Q: What does PBEsol give for Ag5F2O4P (Amm2, no. 38) ([100] axis strained uniaxially by +3%)?
A: The energy relative to the unstrained cell is 2.137 meV/atom and the uniaxial stress, positive in tension is 1.588 GPa.

Q: What does SevenNet-l3i5 (machine-learned potential) give for Ge2LaPt (Cmcm, no. 63) ([010] axis strained uniaxially by +3.6%)?
A: The energy relative to the unstrained cell is 5.864 meV/atom and the uniaxial stress, positive in tension is 2.384 GPa.